{"compound": "rhombohedral F2HTl", "space_group": "#166", "system": "+1% uniaxial strain parallel to [0001]", "method": "DFT (r2SCAN)", "lattice constant a [Å]": 4.259, "lattice constant c [Å]": 14.83, "density [g/cm³]": 5.203, "mean distance to the nearest neighbour [Å]": 1.553, "shortest distance from Tl to its first shell of neighbours [Å]": 2.798, "longest distance from Tl to its first shell of neighbours [Å]": 2.798}
{"compound": "monoclinic AgBSe2", "space_group": "#12", "method": "rev-vdW-DF2", "density of states within about 0.2 eV of the Fermi level [states/eV per atom]": 0.303}